## AsInLa (I41md, no. 109)
DFT (r2SCAN) results
average DOS within approximately ±0.2 eV of the Fermi level: 0.360 states/eV per atom

## Ag5CuSn2 (Pmm2, no. 25), -1.5% isotropic strain within the (001) plane
DFT (PBE) results
average DOS within approximately ±0.2 eV of the Fermi level: 0.279 states/eV per atom

## BCGa (P-6m2, no. 187)
DFT (r2SCAN) results
average DOS within approximately ±0.2 eV of the Fermi level: 0.250 states/eV per atom
mean Fermi speed: 7.870 10⁵ m/s

## NbNi4 (I4/m, no. 87)
PBE+D2 results
average DOS within approximately ±0.2 eV of the Fermi level: 1.076 states/eV per atom

## Co3La2 (Cmce, no. 64), -1% isotropic strain within the (001) plane
DFT (PBEsol) results
average DOS within approximately ±0.2 eV of the Fermi level: 0.943 states/eV per atom
spin polarization near the Fermi level: -30.34 %
strain energy per atom: 0.736 meV/atom
average in-plane normal stress (+ tensile, − compressive): -0.754 GPa

## silicon carbide (SiC) (P-6m2, no. 187)
SCAN results
average DOS within approximately ±0.2 eV of the Fermi level: 0.264 states/eV per atom
mean Fermi speed: 11.48 10⁵ m/s
energy relative to zinc blende: 1438 meV/atom

## ordered W0.8Mo0.2N (Amm2, no. 38), -1% [010] uniaxial strain
DFT (PBEsol) results
average DOS within approximately ±0.2 eV of the Fermi level: 0.525 states/eV per atom

## ClPW (P-6m2, no. 187), under 2 GPa
r2SCAN+rVV10 results
average DOS within approximately ±0.2 eV of the Fermi level: 0.581 states/eV per atom